Formula	Case	Functional	Remark	Vacuum-aligned VBM (upper-side vacuum) [eV]	Conduction band minimum relative to the top vacuum level [eV]
rhombohedral-stacked bilayer BN (Ab Bc from bottom to top)	compressed along the stacking direction at 1 GPa, stacking written bottom first, anions in caps	DFT-LDA	not checked against measurements	-5.964	-1.673